Computed values

Crystal & Space group & Functional & Remark & top zone-centre optical mode [cm-1] \\
\hline
cubic antiperovskite Sr₃GeO & Pm3̄m, No. 221 & SOGGA & without LO-TO splitting & 283 \\